TaMoCN [P-3m1], neutral Ta-on-Mo antisite, 32-atom cell by r²SCAN -> mean density of states in a window of roughly ±0.4 eV centred on EF 0.287 states/eV per atom
BeZnTe2, slab cut parallel to the (010) plane, t_film ≈ 8 Å, surface ∥ parent {11-20}_hex, S replacing the outermost Te by HSE -> electron affinity (EA) 2.9 eV
Au2AgZn [R-3m], (11-20)-oriented surface, t_film = 7.2 Å by LDA (remark: doubtful: it includes the strain energy of another functional's geometry) -> surface energy γ 1.7 J/m²
HfIr3Ge4 [Pm] by GGA-PBEsol -> mean density of states in a window of roughly ±0.4 eV centred on EF 0.448 states/eV per atom
Pt5AgZn6 [Cmmm], neutral Pt vacancy (site 2 of 3), 36-atom cell by HSE -> mean density of states in a window of roughly ±0.4 eV centred on EF 0.190 states/eV per atom
SnSiGe2 [Imm2], (110)-oriented surface, H-terminated 11.8 Å slab by GGA-PBEsol -> electron affinity (EA) 3.6 eV
UMn4P2 [P42/mnm], (001)-oriented surface, t_film = 7.1 Å by LDA (remark: doubtful) -> workfunction 4.2 eV
Ca2Mg2SiGe [Imma] by SevenNet-0 (machine-learned potential) -> mean atomic volume 24 Å3/atom
YAgSe2 [P2/m] by PET-OMat-S (machine-learned potential) -> polycrystalline shear modulus in the Voigt-Reuss-Hill approximation 20.35 GPa, Young's modulus (Voigt–Reuss–Hill average) 53.49 GPa, highest Γ-point phonon frequency of the simulation cell 199.0 cm^-1, ν (Hill average) 0.315, isotropic aggregate VP 3.688 km s⁻¹, transverse sound velocity vt of the polycrystalline aggregate 1.918 km s⁻¹
InNbO4 [P2/c], (001) surface, 10.3 Å film by HSE -> electron affinity (EA) 3.6 eV
Ba4ZnCuH12 [Cmmm] by OFR2 -> mean density of states in a window of roughly ±0.4 eV centred on EF 0.132 states/eV per atom
CsTlSe2 [I4/mcm] by r²SCAN -> B0 19 GPa
rutile GeO2 [P42/mnm], Mg substituting for Ge, 1 in 8 by LDA (remark: doubtful: it includes the strain energy of another functional's geometry) -> energy of substitution 2.0 eV
SnGeTeS3 [P1] by r²SCAN -> E_f -0.3 eV/atom
Mg3CdIr4Rh4Al4 [P-43m] by r²SCAN -> mean atomic volume 14 Å3/atom
Rb2TiCl4Br2 [I4/mmm] by r²SCAN -> E_f -2.0 eV/atom